DFT results

Mo3Nb2Ti (Amm2), (010) slab, d_slab = 9.1 Å by PET-MAD-S 1.6 (machine-learned potential) -> surface energy 2.56 J/m2
Au2K2Cs (Cmc21), (100) slab, d_slab = 10.3 Å by DFT (r2SCAN) -> surface energy 0.22 J/m2
AlV2N (P63/mmc), (11-20) slab, d_slab = 5.7 Å by r2SCAN+D3(BJ) -> surface energy 2.95 J/m2
TiPd2In (Fm-3m), (110) surface, 6.7 Å film by r2SCAN+rVV10+SOC (remark: doubtful: it includes the strain energy of another functional's geometry) -> surface energy 1.68 J/m2
Zn3Ni2Pd2 (R-3m), (001) slab, d_slab = 12.0 Å by DFT (r2SCAN) (remark: doubtful: it includes the strain energy of another functional's geometry) -> surface energy 1.78 J/m2
Cu5Pd6Ta (Cmmm), (010) slab, d_slab = 17.6 Å by DFT (PBEsol) -> surface energy 1.75 J/m2
RhRuMgSi (F-43m), (110) slab, d_slab = 6.3 Å by r2SCAN+SOC (remark: doubtful: it includes the strain energy of another functional's geometry) -> surface energy 1.89 J/m2
PdHf2H2 (I4/mmm), (101) slab, d_slab = 9.2 Å by hybrid DFT (HSE06) (remark: doubtful: it includes the strain energy of another functional's geometry) -> surface energy 1.93 J/m2
NiPtCo4 (P6/mmm), (11-20) slab, d_slab = 8.0 Å by DFT (r2SCAN) -> surface energy 2.17 J/m2
AgSr2O2Br (R-3m), (11-20) slab, d_slab = 8.0 Å by r2SCAN+D3(BJ) -> surface energy 0.78 J/m2
Fe3Co (P4/nmm), (100) surface, 7.0 Å film by hybrid DFT (HSE06) (remark: doubtful: it includes the strain energy of another functional's geometry) -> surface energy 2.35 J/m2
YAgAl4Ge2 (R-3m), (10-10) surface, 3.6 Å film by DFT (PBEsol) -> surface energy 1.24 J/m2
Hf2CBi (P63/mmc), (11-20) surface, 5.1 Å film by SevenNet-0 (machine-learned potential) -> surface energy 1.44 J/m2
Nb2TiZr2N5 (I4mm), (110) slab, d_slab = 8.8 Å by DFT (PBEsol) -> surface energy 1.38 J/m2
Y6MnAs2 (P-62m), (10-10) surface, 20.2 Å film by DFT (PBEsol) -> surface energy 0.92 J/m2
PtCaGe (P21/c), (001) slab, d_slab = 10.5 Å by DFT (PBEsol) -> surface energy 1.40 J/m2